Simulation summary

| crystal | symmetry | case | functional | remark | result |
|---|---|---|---|---|---|
| RbAuCl3 | I4/mmm | - | HSEsol | - | magnetic moment 0.00 μB/atom |
| Sc3Ge2 | I-42d | - | r2SCAN meta-GGA | the magnetic order is undecided | largest atomic moment 0.12 μB; magnetisation 0.05 T; size of the spin polarisation at Fermi level 61 %; lead of parallel spins over the best other order 1 meV per magnetic atom |
| Zr2AlN MAX phase | - | - | HSE06 hybrid DFT | - | density 5.72 g/cm³ |
| Ti15MnC13 | R3m | double counting: fixed, bands: r2scan, kelvin: 600 | r2SCAN+DMFT at 600 K with a fixed double counting | - | magnetic ions' share of the states at the poorer edge of the gap by DMFT, taken as 0 if there is no gap or a wide band sets it 0.00 % |